First-principles data

According to r²SCAN+rVV10, a cubic CsF(110)/tetragonal CuGaS<sub>2</sub>(110) stack has a work of separation of 0.564 J m-2, a shortest distance across the interface of 1.82 angstrom and an interface dipole (ID) of -2.00 eV.